## ZrF₄ bulk [C2/c], etch reaction ZrF4(s) + 3 H2(g) → ZrH3F(g) + 3 HF(g)
r²SCAN+rVV10 results
overall reaction energy per removed atom: 9.70 eV

## amorphous HfO2 with 6.7 F per nm², reaction Hf* + 4 F* + 3 HI(g) → Hf vacancy + HfFI3(g) + 3 HF(g) at a top Hf atom (originally bonded to 5 F and 1 O), 1.19 nm² cell
RPBE//r²SCAN+rVV10 results
remark: r2SCAN+rVV10 missed its lab check on which materials etch; one patch of a glass that a learned potential made; the surface is metastable, as it has a lower form
overall reaction energy per removed atom: 2.61 eV

## InF₃(011̄2) surface, reaction In* + 3 F* + Hhfac(g) → In vacancy + InF2(hfac)(g) + HF(g) at a top In atom (originally bonded to 6 F), periodic surface cell, 1.17 nm² in area
ωB97M-V//r²SCAN+rVV10 results
remark: r2SCAN+rVV10 missed its lab check on which materials etch
overall reaction energy per removed atom: 4.07 eV

## β-ZrF₄(100) with one extra ZrF₄ unit, reaction Zr* + 4 F* + 2 Ga(NMe2)3(g) → ZrF2(NMe2)2(g) + 2 GaF(NMe2)2(g) at the added Zr atom (originally bonded to 6 F), periodic surface cell, 1.54 nm² in area
RPBE//r²SCAN+rVV10 results
remark: r2SCAN+rVV10 missed its lab check on which materials etch
overall reaction energy per removed atom: 0.45 eV

## In₂O₃ bulk [Ia-3], etch reaction 1/2 In2O3(s) + 3 HCl(g) + 2 THF(g) → InCl3(THF)2(g) + 1.5 H2O(g)
HSE06-D3(BJ)//r²SCAN+rVV10 results
remark: only r2SCAN+rVV10 has a lab check's verdict
overall reaction energy per removed atom: -2.11 eV

## SnF₄ bulk [I4/mmm], etch reaction SnF4(s) + 4 CH4(g) → Sn(CH3)4(g) + 4 HF(g)
RPBE//r²SCAN+rVV10 results
remark: only r2SCAN+rVV10 has a lab check's verdict
overall reaction energy per removed atom: 3.46 eV

## ZnO(101̄0) (wurtzite, P6_3mc, bare surface), reaction Zn* + 2 HCl(g) + en(g) → Zn vacancy holding 2 H + ZnCl2(en)(g) (en = ethylenediamine) at a top Zn atom (originally bonded to 3 O), periodic surface cell, 1.34 nm² in area
r²SCAN+rVV10 results
remark: not checked against measurements
overall reaction energy per removed atom: -2.92 eV

## BaF₂(111) surface, reaction Ba* + 2 F* + 2 Hacac(g) → Ba vacancy + Ba(acac)2(g) + 2 HF(g) at a top Ba atom (originally bonded to 7 F), periodic surface cell, 1.48 nm² in area
HSE06-D3(BJ)//r²SCAN+rVV10 results
remark: r2SCAN+rVV10 missed its lab check on which materials etch
overall reaction energy per removed atom: 5.30 eV

## α-AlF₃(011̄2) decorated with a single added AlF₃ unit, reaction Al* + 3 F* + 2 SiH4(g) → AlH2F(g) + 2 SiH3F(g) at the added Al atom (originally bonded to 5 F), periodic surface cell, 1.92 nm² in area
HSE06-D3(BJ)//r²SCAN+rVV10 results
remark: r2SCAN+rVV10 missed its lab check on which materials etch
overall reaction energy per removed atom: 4.30 eV

## MgF₂(110) surface, reaction Mg* + 2 F* + SiI4(g) → Mg vacancy + MgFI(g) + SiFI3(g) at a top Mg atom (originally bonded to 5 F), periodic surface cell, 1.58 nm² in area
RPBE//r²SCAN+rVV10 results
remark: r2SCAN+rVV10 missed its lab check on which materials etch
overall reaction energy per removed atom: 3.64 eV

## CuCl2(001), reaction Cu* + 2 Cl* + 2 H2(g) → Cu vacancy + CuH2(g) + 2 HCl(g) at a top Cu atom (originally bonded to 4 Cl), 1.67 nm² cell
RPBE//r²SCAN+rVV10 results
remark: r2SCAN+rVV10 missed its lab check on which materials etch; a lower magnetic state may exist; its electronic state is in doubt
overall reaction energy per removed atom: 3.50 eV

## LaF₃ bulk [P-3c1], etch reaction LaF3(s) + 3 H(Me2amd)(g) → La(Me2amd)3(g) + 3 HF(g) (Me2amd = N,N'-dimethylacetamidinate)
ωB97M-V//r²SCAN+rVV10 results
remark: only r2SCAN+rVV10 has a lab check's verdict
overall reaction energy per removed atom: 6.40 eV

## bulk LaCl3 [P63/m], etch reaction LaCl3(s) + CH3COOH(g) → LaCl2(CH3COO)(g) + HCl(g)
r²SCAN+rVV10 results
overall reaction energy per removed atom: 3.20 eV

## fluorinated (1̄11)-oriented slab of monoclinic ZrO₂ with 18.0 × 10¹⁴ fluorine atoms per cm², reaction Zr* + 4 F* + 2 SiH4(g) → Zr vacancy + ZrH2F2(g) + 2 SiH3F(g) at a top Zr atom (originally bonded to already come out onto the surface, 6.4 Å from its site, and has 6 F), restructured surface, 1.33 nm² supercell
RPBE//r²SCAN+rVV10 results
remark: r2SCAN+rVV10 missed its lab check on which materials etch; the surface has many rebuilt forms, and lower ones may exist; the surface is metastable, as it has a lower form
overall reaction energy per removed atom: 3.30 eV

## GaF₃ (amorphous), reaction Ga* + 3 F* + 2 Sn(acac)2(g) → Ga vacancy + GaF(acac)2(g) + 2 SnF(acac)(g) at a top Ga atom (originally bonded to 5 F), periodic surface cell, 1.39 nm² in area
ωB97M-V//r²SCAN+rVV10 results
remark: r2SCAN+rVV10 missed its lab check on which materials etch; one site of one small amorphous model
overall reaction energy per removed atom: 1.51 eV

## amorphous Al₂O₃ with 7.2 F/nm², reaction Al* + 3 F* + 3 SiH4(g) → Al vacancy + AlH3(g) + 3 SiH3F(g) at a top Al atom (originally bonded to 2 O and 2 F), periodic surface cell, 1.11 nm² in area
ωB97M-V//r²SCAN+rVV10 results
remark: r2SCAN+rVV10 missed its lab check on which materials etch; one patch of a glass that a learned potential made; the surface is metastable, as it has a lower form
overall reaction energy per removed atom: 4.90 eV

## YF3(010), reaction Y* + 3 F* + C2H6(g) → Y vacancy + YF2(C2H5)(g) + HF(g) at a top Y atom (originally bonded to 8 F), 1.66 nm² cell
ωB97M-V//r²SCAN+rVV10 results
remark: r2SCAN+rVV10 missed its lab check on which materials etch
overall reaction energy per removed atom: 9.36 eV

## (110) face of rutile TiO₂ without adsorbates, reaction Ti* + 4 CH3OH(g) → Ti vacancy holding 4 H + Ti(OCH3)4(g) at a top Ti atom (originally bonded to 5 O), periodic surface cell, 1.15 nm² in area
r²SCAN+rVV10 results
remark: this method missed its lab check on which materials etch; sensitive to the slab's thickness
overall reaction energy per removed atom: -0.98 eV

## HfF4(100) with one added HfF4 unit, reaction Hf* + 4 F* + HBr(g) → HfF3Br(g) + HF(g) at the added Hf atom (originally bonded to 6 F), 1.52 nm² cell
HSE06-D3(BJ)//r²SCAN+rVV10 results
remark: r2SCAN+rVV10 missed its lab check on which materials etch
overall reaction energy per removed atom: 1.80 eV

## ZnF₂ bulk [P42/mnm], etch reaction ZnF2(s) + CH4(g) → ZnF(CH3)(g) + HF(g)
ωB97M-V//r²SCAN+rVV10 results
remark: only r2SCAN+rVV10 has a lab check's verdict
overall reaction energy per removed atom: 3.31 eV

## NiCl₂(101̄4) surface, reaction Ni* + 2 Cl* + 2 CH3OH(g) → Ni vacancy + Ni(OCH3)2(g) + 2 HCl(g) at a top Ni atom (originally bonded to 5 Cl), periodic surface cell, 1.44 nm² in area
rev-vdW-DF2//r²SCAN+rVV10 results
remark: r2SCAN+rVV10 missed its lab check on which materials etch
overall reaction energy per removed atom: 3.84 eV

## clean β-Ga₂O₃(010) surface, reaction Ga* + 3 HCOOH(g) → Ga vacancy holding 3 H + Ga(HCOO)3(g) at a top Ga atom (originally bonded to 3 O), periodic surface cell, 1.37 nm² in area
r²SCAN+rVV10 results
remark: this method missed its lab check on which materials etch; the surface is metastable, as it has a lower form
overall reaction energy per removed atom: -3.50 eV

## delta-ZnCl₂ (100), reaction Zn* + 2 Cl* + 2 PMe3(g) → Zn vacancy + ZnCl2(PMe3)2(g) at a top Zn atom (originally bonded to 4 Cl), periodic surface cell, 1.82 nm² in area
r²SCAN+rVV10 results
remark: not checked against measurements
overall reaction energy per removed atom: 0.32 eV

## CoCl₂(101̄4) surface, reaction Co* + 2 Cl* + pyridine(g) → Co vacancy + CoCl2(py)(g) (py = pyridine) at a top Co atom (originally bonded to 5 Cl), periodic surface cell, 1.49 nm² in area
RPBE//r²SCAN+rVV10 results
remark: not checked against measurements
overall reaction energy per removed atom: -0.10 eV

## ScF₃ bulk [Pm-3m], etch reaction ScF3(s) + 3 HI(g) → ScI3(g) + 3 HF(g)
r²SCAN+rVV10 results
overall reaction energy per removed atom: 4.38 eV

## bulk Rh [Fm-3m], etch reaction Rh(s) + 2 HCl(g) + 3 CO(g) → RhCl2(CO)3(g) + H2(g)
rev-vdW-DF2//r²SCAN+rVV10 results
remark: only r2SCAN+rVV10 has a lab check's verdict
overall reaction energy per removed atom: -1.01 eV

## Fe₂O₃ bulk [R-3c], etch reaction 1/2 Fe2O3(s) + 3 Hacac(g) → Fe(acac)3(g) + 1.5 H2O(g)
ωB97M-V//r²SCAN+rVV10 results
remark: only r2SCAN+rVV10 has a lab check's verdict; another spin state is close in energy
overall reaction energy per removed atom: -0.05 eV